formula & system & theory & remark & result \\
\hline
interstitial C at the asymmetric 61.9° grain boundary (1 -5 5)/(-7 -1 1) (Σ17) in bcc Mo & site ranked 41 of 64 from the most stable by a learned potential, 0.71 solute atoms per nm² & r2SCAN & not checked against measurements; may depend on the cell's size & E_seg relative to the most stable site in bulk Mo (negative if bound) -0.67 eV \\
aqueous cleavage of the Si-Ge bond of Si(OSiH3)(GeH3)2-GeH3 (a cluster model of SiGe under its native oxide) by HF & 3 added explicit waters, c(etchant) = 1 mol/L, along the associative path & ωB97M-V/C-PCM//B3LYP-D4 & this method missed its lab check & ΔG of the reactant complex vs. separated reactants (25 °C) 37.3 kJ mol⁻¹; G_rel of the 1st TS (Si–F formation with 2-fold H transfer, 25 °C, separated reactants as reference) 76.9 kJ mol⁻¹; ΔG of the adduct intermediate with respect to the separate reactants at 25 °C 79.8 kJ mol⁻¹; G(TS2) − G(separated reactants) for Si–Ge bond breaking with H transfer at 25 °C 92.0 kJ mol⁻¹; free energy of the product complex with respect to the isolated reactants at 25 °C -44.3 kJ mol⁻¹ \\